Computed values

gas-phase dissociation SiH2Et → SiH2 + C2H5 | B2GP-PLYP-D3(BJ)//ωB97X-D3(BJ) (remark: not checked against measurements) | BDE(0 K): 2.62 eV
O atom loss from gaseous AsOF to form AsF | CCSD(T)//ωB97X-D3(BJ) (remark: not checked against measurements) | BDE(0 K): 5.57 eV
dissociation of gaseous Co(CO)$_2$(NO)(OH$_2$) into Co(CO)$_2$(NO) and H$_2$O | r²SCAN-D4//ωB97X-D3(BJ) (remark: not checked against measurements) | BDE(0 K): 0.61 eV
dissociation of gaseous C$_2$F$_3$Cl into CFCl and CF$_2$, parent molecule: chlorotrifluoroethylene | ωB97M-V//ωB97X-D3(BJ) (remark: not checked against measurements) | BDE(0 K): 3.43 eV
Cl atom loss from gaseous TiCl$_3$(NC$_4$H$_8$) to form TiCl$_2$(NC$_4$H$_8$), ligand: pyrrolidino | ωB97M-V//ωB97X-D3(BJ) (remark: not checked against measurements) | BDE(0 K): 3.99 eV
gas-phase dissociation BH(NMe3) → B(NMe3) + H | CCSD(T)//ωB97X-D3(BJ) (remark: not checked against measurements; a ground state's spin is unsure) | BDE(0 K): 3.64 eV
the gas-phase dissociation Mo(C2H4)(CO) → Mo(C2H4) + CO | CCSD(T)//ωB97X-D3(BJ) (remark: not checked against measurements; a ground state's spin is unsure) | BDE(0 K): 1.12 eV
gas-phase dissociation IrCp(SMe2) → Ir(SMe2) + Cp | PBE0-D3(BJ)//ωB97X-D3(BJ) (remark: not checked against measurements; a ground state's spin is unsure) | BDE(0 K): 3.49 eV
gas-phase dissociation Ta(vinyl)Cl4 → TaCl4 + C2H3 | B2GP-PLYP-D3(BJ)//ωB97X-D3(BJ) (remark: not checked against measurements) | BDE(0 K): 2.87 eV
dissociation of gaseous TiCl$_3$(OH) into TiCl$_3$ and OH | r²SCAN-D4//ωB97X-D3(BJ) (remark: not checked against measurements) | BDE(0 K): 4.57 eV
Br atom loss from gaseous CFBrI$_2$ to form CFI$_2$ | ωB97M-V//ωB97X-D3(BJ) (remark: not checked against measurements) | BDE(0 K): 2.43 eV
the gas-phase dissociation Nb(NMe2) → Nb + NMe2 | PBE0-D3(BJ)//ωB97X-D3(BJ) (remark: not checked against measurements) | BDE(0 K): 3.37 eV
gas-phase dissociation SnH2(NMe2)2 → SnH(NMe2)2 + H | B2GP-PLYP-D3(BJ)//ωB97X-D3(BJ) (remark: not checked against measurements) | BDE(0 K): 2.86 eV
the gas-phase dissociation Zn(SH) → Zn + SH | ωB97M-V//ωB97X-D3(BJ) (remark: not checked against measurements) | BDE(0 K): 1.21 eV
gas-phase dissociation GeH2(NMe3) → GeH2 + NMe3 | ωB97M-V//ωB97X-D3(BJ) (remark: not checked against measurements) | BDE(0 K): 1.15 eV
gas-phase dissociation SiMe3(OMe) → SiMe2(OMe) + CH3 | ωB97M-V//ωB97X-D3(BJ) (remark: not checked against measurements) | BDE(0 K): 4.06 eV
H atom loss from gaseous SiH$_2$(NiPr$_2$) to form SiH(NiPr$_2$) | PBE0-D3(BJ)//ωB97X-D3(BJ) (remark: not checked against measurements) | BDE(0 K): 2.21 eV
gas-phase dissociation HfF4(SMe2) → HfF4 + Me2S | PBE0-D3(BJ)//ωB97X-D3(BJ) (remark: not checked against measurements) | BDE(0 K): 0.75 eV
the gas-phase dissociation MoOCl(NEtMe) → MoOCl + NEtMe | r²SCAN-D4//ωB97X-D3(BJ) (remark: not checked against measurements; a ground state's spin is unsure) | BDE(0 K): 3.28 eV
the gas-phase dissociation NbO2Cl → NbO2 + Cl | ωB97M-V//ωB97X-D3(BJ) (remark: not checked against measurements) | BDE(0 K): 4.79 eV
gas-phase dissociation SnH2(NMe2)2 → SnH2(NMe2) + NMe2 | r²SCAN-D4//ωB97X-D3(BJ) (remark: not checked against measurements) | BDE(0 K): 2.09 eV
gas-phase dissociation AlCl2(SMe) → AlCl(SMe) + Cl | B2GP-PLYP-D3(BJ)//ωB97X-D3(BJ) (remark: not checked against measurements) | BDE(0 K): 4.94 eV
gas-phase dissociation GeCl(NMe2) → GeCl + NMe2 | ωB97M-V//ωB97X-D3(BJ) (remark: not checked against measurements) | BDE(0 K): 3.28 eV
gas-phase dissociation BH3(OMe2) → BH3 + Me2O | ωB97M-V//ωB97X-D3(BJ) (remark: not checked against measurements) | BDE(0 K): 0.78 eV
gas-phase dissociation RuMeCl2 → RuCl2 + CH3 | ωB97M-V//ωB97X-D3(BJ) (remark: not checked against measurements) | BDE(0 K): 1.84 eV
gas-phase dissociation Pd(allyl)H → PdH + allyl | B2GP-PLYP-D3(BJ)//ωB97X-D3(BJ) (remark: not checked against measurements) | BDE(0 K): 2.37 eV
the gas-phase dissociation ReBr → Re + Br | B2GP-PLYP-D3(BJ)//ωB97X-D3(BJ) (remark: not checked against measurements; includes a large, rough spin-orbit shift; a ground state's spin is unsure) | BDE(0 K): 2.51 eV
the gas-phase dissociation GeH(OH) → GeH + OH | CCSD(T)//ωB97X-D3(BJ) (remark: not checked against measurements) | BDE(0 K): 4.30 eV
the gas-phase dissociation SiCl3(OSiH3) → SiCl3 + SiH3O | ωB97M-V//ωB97X-D3(BJ) (remark: not checked against measurements) | BDE(0 K): 5.79 eV
dissociation of gaseous InF$_2$(OH) into InF$_2$ and OH | CCSD(T)//ωB97X-D3(BJ) (remark: not checked against measurements) | BDE(0 K): 3.50 eV
F atom loss from gaseous CoF(CO)$_3$ to form Co(CO)$_3$ | PBE0-D3(BJ)//ωB97X-D3(BJ) (remark: not checked against measurements; a ground state's spin is unsure) | BDE(0 K): 4.11 eV
the gas-phase dissociation WCl5 → WCl4 + Cl | ωB97M-V//ωB97X-D3(BJ) (remark: not checked against measurements) | BDE(0 K): 2.65 eV